Compound	Space group	System	Functional	Remark	Result
alpha-quartz O2Si	-	nitrogen on the oxygen site next to lithium at an interstitial site	HSE06	the host may rearrange around N_O–Li_i(-2); some electrons of N_O–Li_i(-2) may be the host's own	metastable (−/2−) defect level above the top of the valence band 7.03 eV; metastable (−/2−) defect level below the bottom of the conduction band 0.75 eV
BaIn2O4	P21/m	Ba on In's site, site 2e at 0.35 0.25 0.87	r2SCAN with HSE06 band edges	-	PL FWHM (300 K, electron capture, initial charge 0) 0.51 eV
monoclinic LaO6Y3(20-1) surface	C2, monoclinic	LaO2-terminated, with Y2O beneath, from the bulk band edges	r²SCAN	-	E_vac − E_VBM 4.90 eV
NiS6F2	C2/m	(111) surface, ending in S over S, S (out of SF), S (out of SF) and S, from the bulk band edges	HSE06	-	E_vac − E_VBM 5.79 eV
monoclinic Ga2P4Sr3	C2/c, monoclinic	silicon on the gallium site	r2SCAN with HSE06 band edges	-	unpaired electron number in the q = +1 state 0.00; unpaired electron number in the q = 0 state 1; unpaired electron number in the q = -1 state 0.00
beta-Ga2O3	C2/m	Ca on Ga's site next to Mg on Ga's site	HSE06	-	(0/−) defect level above the top of the valence band 1.04 eV; (0/−) defect level below the bottom of the conduction band 3.14 eV; (−/2−) defect level above the top of the valence band 1.15 eV; (−/2−) defect level below the bottom of the conduction band 3.03 eV
monoclinic BaO11Ti5	P2_1/c, monoclinic	interstitial barium	r2SCAN with HSE06 band edges	-	luminescence band width at 300 K for capture of a hole by the defect with charge +1 0.60 eV
monoclinic Bi3InMo2O12(110) surface	C2/c, monoclinic	O-terminated, with O, Mo, half a layer of O, O, O, Bi and Bi beneath, from the bulk band edges	HSE06	-	E_vac − E_VBM 8.88 eV